DFT results

r²SCAN+U run on rhombohedral Ni2GaSbO6 [#146] finished: mean phonon frequency (Ni) = 237 cm-1, mean phonon frequency (Ga) = 220 cm-1, mean phonon frequency (Sb) = 240 cm-1, mean phonon frequency (O) = 473 cm-1
r²SCAN run on trigonal SrRuSbO6 [#149] finished: mean phonon frequency (Sr) = 125 cm-1, mean phonon frequency (Ru) = 267 cm-1, mean phonon frequency (Sb) = 226 cm-1, mean phonon frequency (O) = 451 cm-1
r²SCAN+rVV10 run on orthorhombic RbErZnTe3 [#63] finished: mean phonon frequency (Rb) = 68 cm-1, mean phonon frequency (Er) = 91 cm-1, mean phonon frequency (Zn) = 130 cm-1, mean phonon frequency (Te) = 101 cm-1
r²SCAN+rVV10 run on GaAl3Sb4 [P-43m] finished: mean phonon frequency (Ga) = 161 cm-1, mean phonon frequency (Al) = 280 cm-1, mean phonon frequency (Sb) = 123 cm-1